With r2SCAN, we obtain for V2RuB2 (space group Cmmm) an absorptive part of the interband relative permittivity at 0.5 eV of 43, an absorptive part of the interband relative permittivity at 0.75 eV of 38, an absorptive part of the interband relative permittivity at 1 eV of 36, an absorptive part of the interband relative permittivity at 1.25 eV of 36, an absorptive part of the interband relative permittivity at 1.5 eV of 30 and an absorptive part of the interband relative permittivity at 2 eV of 28.
With r2SCAN, we obtain for Ta3Ni20B6 (space group Fm-3m) an absorptive part of the interband relative permittivity at 0.5 eV of 63, an absorptive part of the interband relative permittivity at 0.75 eV of 51, an absorptive part of the interband relative permittivity at 1 eV of 37, an absorptive part of the interband relative permittivity at 1.25 eV of 32, an absorptive part of the interband relative permittivity at 1.5 eV of 39 and an absorptive part of the interband relative permittivity at 2 eV of 30.
Calculations on MoAl2 (space group Cmcm) with r2SCAN yield an absorptive part of the interband relative permittivity at 0.5 eV of 13, an absorptive part of the interband relative permittivity at 0.75 eV of 23, an absorptive part of the interband relative permittivity at 1 eV of 18, an absorptive part of the interband relative permittivity at 1.25 eV of 14, an absorptive part of the interband relative permittivity at 1.5 eV of 13 and an absorptive part of the interband relative permittivity at 2 eV of 14.
With r2SCAN, we obtain for AlAu2MgZn (space group P3m1) an absorptive part of the interband relative permittivity at 0.5 eV of 20, an absorptive part of the interband relative permittivity at 0.75 eV of 6.6, an absorptive part of the interband relative permittivity at 1 eV of 12, an absorptive part of the interband relative permittivity at 1.25 eV of 19, an absorptive part of the interband relative permittivity at 1.5 eV of 13 and an absorptive part of the interband relative permittivity at 2 eV of 24.
With r2SCAN, we obtain for Ge3Sc10Si3 (space group P-62m) an absorptive part of the interband relative permittivity at 0.5 eV of 26, an absorptive part of the interband relative permittivity at 0.75 eV of 20, an absorptive part of the interband relative permittivity at 1 eV of 21, an absorptive part of the interband relative permittivity at 1.25 eV of 19, an absorptive part of the interband relative permittivity at 1.5 eV of 24 and an absorptive part of the interband relative permittivity at 2 eV of 20.
With r2SCAN, we obtain for Cu3LiMnS4 (space group P-43m) an absorptive part of the interband relative permittivity at 0.5 eV of 18, an absorptive part of the interband relative permittivity at 0.75 eV of 8.5, an absorptive part of the interband relative permittivity at 1 eV of 5.2, an absorptive part of the interband relative permittivity at 1.25 eV of 1.9, an absorptive part of the interband relative permittivity at 1.5 eV of 0.94 and an absorptive part of the interband relative permittivity at 2 eV of 1.8.
Calculations on BaGa6Ni4 (space group P-6m2) with r2SCAN yield an absorptive part of the interband relative permittivity at 3 eV of 13 and an absorptive part of the interband relative permittivity at 5 eV of 8.9.
Calculations on Al4AuBa2Zn3 (space group P-4m2) with r2SCAN yield an absorptive part of the interband relative permittivity at 0.5 eV of 50, an absorptive part of the interband relative permittivity at 0.75 eV of 28, an absorptive part of the interband relative permittivity at 1 eV of 23, an absorptive part of the interband relative permittivity at 1.25 eV of 21, an absorptive part of the interband relative permittivity at 1.5 eV of 19 and an absorptive part of the interband relative permittivity at 2 eV of 20.
Calculations on AlCaCuNi (space group R3m) with r2SCAN yield an absorptive part of the interband relative permittivity at 0.5 eV of 33, an absorptive part of the interband relative permittivity at 0.75 eV of 14, an absorptive part of the interband relative permittivity at 1 eV of 11, an absorptive part of the interband relative permittivity at 1.25 eV of 14, an absorptive part of the interband relative permittivity at 1.5 eV of 9.0 and an absorptive part of the interband relative permittivity at 2 eV of 8.9.
With r²SCAN+rVV10, we obtain for SmTe2 (space group P4/nmm) an absorptive part of the interband relative permittivity at 3 eV of 9.7 and an absorptive part of the interband relative permittivity at 5 eV of 12.
Calculations on CPdTi3 (space group I4/mcm) with r2SCAN yield an absorptive part of the interband relative permittivity at 3 eV of 14 and an absorptive part of the interband relative permittivity at 5 eV of 10.
Calculations on F12Hg4Rb3 (space group Im-3) with r2SCAN yield an absorptive part of the interband relative permittivity at 0.5 eV of 1.1, an absorptive part of the interband relative permittivity at 0.75 eV of 0.26, an absorptive part of the interband relative permittivity at 1 eV of 0.11, an absorptive part of the interband relative permittivity at 1.25 eV of 0.05, an absorptive part of the interband relative permittivity at 1.5 eV of 0.03 and an absorptive part of the interband relative permittivity at 2 eV of 0.04.